Computed values

| crystal | case | method | remark | result |
|---|---|---|---|---|
| gaseous MoO2Cl2 | name: dichlorodioxomolybdenum | ωB97M-V//ωB97X-D3(BJ) | - | Mo 4d component of the MO hosting the attached electron after geometry relaxation of the anion 60 %; Cl 3p component of the MO hosting the attached electron after geometry relaxation of the anion 17 %; O 2p component of the MO hosting the attached electron after geometry relaxation of the anion 17 %; fraction of the relaxed anion's excess-electron orbital outside the occupied free-atom shells 5 %; rms radius of the anion orbital holding the extra electron after geometry relaxation 1.6 Å |
| gaseous MoCl(CO)3 | name: tricarbonylchloromolybdenum | ωB97M-V//ωB97X-D3(BJ) | - | Mo 4d component of the MO hosting the attached electron after geometry relaxation of the anion 64 %; O 2p component of the MO hosting the attached electron after geometry relaxation of the anion 20 %; C 2p component of the MO hosting the attached electron after geometry relaxation of the anion 12 %; rms radius of the anion orbital holding the extra electron after geometry relaxation 1.8 Å |
| gaseous MoMeCl4 | name: tetrachloro(methyl)molybdenum | ωB97M-V//ωB97X-D3(BJ) | - | Mo 4d component of the MO hosting the attached electron after geometry relaxation of the anion 67 %; Cl 3p component of the MO hosting the attached electron after geometry relaxation of the anion 30 %; rms radius of the anion orbital holding the extra electron after geometry relaxation 1.7 Å |
| gaseous Mo(iPrCp)2 | name: bis(isopropylcyclopentadienyl)molybdenum | ωB97M-V//ωB97X-D3(BJ) | - | Mo 4d component of the MO hosting the attached electron after geometry relaxation of the anion 72 %; C 2p component of the MO hosting the attached electron after geometry relaxation of the anion 25 %; rms radius of the anion orbital holding the extra electron after geometry relaxation 1.8 Å |
| gaseous MoH(CO)3 | name: tricarbonylhydridomolybdenum | ωB97M-V//ωB97X-D3(BJ) | - | Mo 4d component of the MO hosting the attached electron after geometry relaxation of the anion 29 %; O 2p component of the MO hosting the attached electron after geometry relaxation of the anion 22 %; C 2p component of the MO hosting the attached electron after geometry relaxation of the anion 18 %; H 1s component of the MO hosting the attached electron after geometry relaxation of the anion 15 %; Mo 5s component of the MO hosting the attached electron after geometry relaxation of the anion 12 %; fraction of the relaxed anion's excess-electron orbital outside the occupied free-atom shells 4 % |
| gaseous MoCp(NH2)2 | name: diamido(cyclopentadienyl)molybdenum | ωB97M-V//ωB97X-D3(BJ) | a ground state's spin is unsure | Mo 4d component of the MO hosting the attached electron after geometry relaxation of the anion 74 %; Mo 5s component of the MO hosting the attached electron after geometry relaxation of the anion 15 %; C 2p component of the MO hosting the attached electron after geometry relaxation of the anion 7 %; rms radius of the anion orbital holding the extra electron after geometry relaxation 1.7 Å |
| gaseous MoO2Cl2(py) | name: dichlorodioxo(pyridine)molybdenum | ωB97M-V//ωB97X-D3(BJ) | - | Mo 4d component of the MO hosting the attached electron after geometry relaxation of the anion 61 %; O 2p component of the MO hosting the attached electron after geometry relaxation of the anion 19 %; Cl 3p component of the MO hosting the attached electron after geometry relaxation of the anion 13 %; fraction of the relaxed anion's excess-electron orbital outside the occupied free-atom shells 5 %; rms radius of the anion orbital holding the extra electron after geometry relaxation 1.6 Å |
| gaseous MoClBr | name: bromochloromolybdenum | ωB97M-V//ωB97X-D3(BJ) | - | Mo 4d component of the MO hosting the attached electron after geometry relaxation of the anion 76 %; Br 4p component of the MO hosting the attached electron after geometry relaxation of the anion 12 %; Cl 3p component of the MO hosting the attached electron after geometry relaxation of the anion 10 %; rms radius of the anion orbital holding the extra electron after geometry relaxation 1.6 Å |
| gaseous Mo(C6H6)(CO)2 | name: (benzene)dicarbonylmolybdenum | ωB97M-V//ωB97X-D3(BJ) | - | Mo 4d component of the MO hosting the attached electron after geometry relaxation of the anion 39 %; C 2p component of the MO hosting the attached electron after geometry relaxation of the anion 35 %; Mo 5s component of the MO hosting the attached electron after geometry relaxation of the anion 12 %; O 2p component of the MO hosting the attached electron after geometry relaxation of the anion 9 %; fraction of the relaxed anion's excess-electron orbital outside the occupied free-atom shells 5 %; rms radius of the anion orbital holding the extra electron after geometry relaxation 2.1 Å |
| gaseous MoO2(OH)2 | name: dihydroxodioxomolybdenum | ωB97M-V//ωB97X-D3(BJ) | - | Mo 4d component of the MO hosting the attached electron after geometry relaxation of the anion 64 %; O 2p component of the MO hosting the attached electron after geometry relaxation of the anion 23 %; Mo 5s component of the MO hosting the attached electron after geometry relaxation of the anion 5 %; fraction of the relaxed anion's excess-electron orbital outside the occupied free-atom shells 5 %; rms radius of the anion orbital holding the extra electron after geometry relaxation 1.5 Å |
| gaseous MoOClBr | name: bromochlorooxomolybdenum | ωB97M-V//ωB97X-D3(BJ) | - | Mo 4d component of the MO hosting the attached electron after geometry relaxation of the anion 76 %; Mo 5s component of the MO hosting the attached electron after geometry relaxation of the anion 19 %; rms radius of the anion orbital holding the extra electron after geometry relaxation 1.5 Å |
| gaseous Mo(NtBu)2(NH2)2 | name: diamidobis(tert-butylimido)molybdenum | ωB97M-V//ωB97X-D3(BJ) | - | Mo 4d component of the MO hosting the attached electron after geometry relaxation of the anion 66 %; N 2p component of the MO hosting the attached electron after geometry relaxation of the anion 18 %; H 1s component of the MO hosting the attached electron after geometry relaxation of the anion 4 %; Mo 5s component of the MO hosting the attached electron after geometry relaxation of the anion 4 %; rms radius of the anion orbital holding the extra electron after geometry relaxation 1.6 Å |
| gaseous Mo(iPrCp)H | name: hydrido(isopropylcyclopentadienyl)molybdenum | ωB97M-V//ωB97X-D3(BJ) | a ground state's spin is unsure | Mo 4d component of the MO hosting the attached electron after geometry relaxation of the anion 41 %; Mo 5s component of the MO hosting the attached electron after geometry relaxation of the anion 39 %; C 2p component of the MO hosting the attached electron after geometry relaxation of the anion 12 %; fraction of the relaxed anion's excess-electron orbital outside the occupied free-atom shells 6 %; rms radius of the anion orbital holding the extra electron after geometry relaxation 2.1 Å |
| gaseous MoO2H2 | name: dihydridodioxomolybdenum | ωB97M-V//ωB97X-D3(BJ) | - | Mo 4d component of the MO hosting the attached electron after geometry relaxation of the anion 75 %; O 2p component of the MO hosting the attached electron after geometry relaxation of the anion 18 %; fraction of the relaxed anion's excess-electron orbital outside the occupied free-atom shells 4 %; rms radius of the anion orbital holding the extra electron after geometry relaxation 1.4 Å |
| gaseous MoCpCl(CO) | name: carbonylchloro(cyclopentadienyl)molybdenum | ωB97M-V//ωB97X-D3(BJ) | - | Mo 4d component of the MO hosting the attached electron after geometry relaxation of the anion 62 %; C 2p component of the MO hosting the attached electron after geometry relaxation of the anion 14 %; O 2p component of the MO hosting the attached electron after geometry relaxation of the anion 12 %; Cl 3p component of the MO hosting the attached electron after geometry relaxation of the anion 7 %; rms radius of the anion orbital holding the extra electron after geometry relaxation 1.8 Å |
| gaseous MoMe6 | name: hexamethylmolybdenum | ωB97M-V//ωB97X-D3(BJ) | - | Mo 4d component of the MO hosting the attached electron after geometry relaxation of the anion 88 %; H 1s component of the MO hosting the attached electron after geometry relaxation of the anion 9 %; rms radius of the anion orbital holding the extra electron after geometry relaxation 1.4 Å |